Task: estimate the SG4 result for a neutral vacancy on the aluminum sublattice in Al4Ni3Pt (I4/mmm, tetragonal) (32-atom cell, from the pure elements) (remark: doubtful: it includes the strain energy of another functional's geometry).
Answer: defect formation energy 2.54 eV

Q: What does optB86b-vdW give for a neutral vacancy on the zirconium sublattice (14-fold site) in Zr4O (Pm-3m, cubic) (40-atom cell, O-rich) (remark: doubtful: it includes the strain energy of another functional's geometry)?
A: The defect formation energy is 0.96 eV.

Q: What does HSE give for a thin (100)-oriented layer of MoVTa (about 8 Å thick (on the ordered crystal's own axes))?
A: The density of states within about 0.2 eV of the Fermi level is 0.584 states/eV per atom.

Q: What does r2SCAN+D3(BJ) give for a two-dimensional crystal of SnZrHf2S8 (C2/m, monoclinic) (3 layers)?
A: The mean distance to the nearest neighbour is 2.540 Å, the height between the outermost atoms is 14.82 Å and the mean spacing of the layers is 5.909 Å.